We ran DFT (r2SCAN) on monoclinic In6NSb2PAs2 (space group Cm) (+1.2% (001) biaxial strain) and found that its cell parameter a is 16.14 Å, its unit-cell edge length b is 4.293 Å, its unit-cell edge length c is 9.999 Å, its D_calc is 5.621 g/cm³, its mean NN distance is 2.519 Å and its shortest Sb–neighbor distance in the first coordination shell is 2.755 Å.